DFT results

When a Ga atom (bonded to 3 N at 1.98 to 2.02 Å; 3.0 Å from the defect's centre; 0.6 Å into the GaN from the interface at the Ga face (0001) of GaN) at an O vacancy with added F (charge 0; spin moment 1 μB; 1.0 Å into the amorphous SiO2 from the interface at the Ga face (0001) of GaN) in a stack of SiO2 on polar-face GaN is calculated with r²SCAN ΔSCF on HSE06 geometries (remark: atoms' shifts narrowly missed their lab check; one small model of the interface; the mean of any spin-split line), the Ga 2p BE shift vs. the same atom without the defect is -0.93 eV.

We ran r²SCAN ΔSCF on a Ga atom (neighbours O at 1.84, 1.85 and 1.88 Å; H at 1.54 Å; nearest metal Zn at 3.11 Å; 1.54 Å from the defect) at interstitial H (charge -1; as H on metal; nearest metals Ga at 1.5 Å, Ga at 2.6 Å, Ga at 2.8 Å, Ga at 3.1 Å and Zn at 3.1 Å) in amorphous Ga-Zn-O with Ga:Zn = 2:1 (remark: not checked against measurements; a learned potential made the glass; usually not the lowest form at this charge; includes a lasting rearrangement of the glass; without the cell's charged background, about 0.2 eV higher per unit of positive charge) and found that its Ga 2p binding energy relative to the average for gallium in the defect-free film is -0.34 eV.

We ran r²SCAN ΔSCF on a Ga atom (neighbours O at 1.92, 1.98, 2.00, 2.01 and 2.06 Å; H at 1.64 Å; nearest metal Ga at 2.74 Å; 1.64 Å from the defect) at interstitial H (charge -1; as H on metal; nearest metals Ga at 1.6 Å, Ga at 1.7 Å, Ga at 2.8 Å, Ga at 3.0 Å and Ga at 3.1 Å) in amorphous Ga-Zn-O with Ga:Zn = 5:1 (remark: not checked against measurements; a learned potential made the glass; usually not the lowest form at this charge; without the cell's charged background, about 0.2 eV higher per unit of positive charge) and found that its Ga 2p binding energy relative to the average for gallium in the defect-free film is -0.55 eV.

We ran HSE06 ΔSCF on r²SCAN geometries on a Ga atom (with a share of the trapped electrons; neighbours O at 1.85, 1.92 and 1.94 Å; nearest metal Zn at 2.43 Å; 1.47 Å from the defect) at an O vacancy with one H 2.8 Å away (charge -1; as H on metal; the missing O was bonded to 2 Ga and 1 Zn; the metals nearest to the vacant site are Ga at 1.5 Å, Zn at 1.9 Å, Ga at 2.1 Å, Zn at 3.3 Å and Ga at 3.4 Å) in amorphous Ga-Zn oxide (Ga:Zn = 1:1) (remark: not checked against measurements; a learned potential made the glass; metals trap two of the electrons; without the cell's charged background, about 0.2 eV higher per unit of positive charge) and found that its Ga 2p binding energy relative to the average for gallium in the defect-free film is -0.65 eV.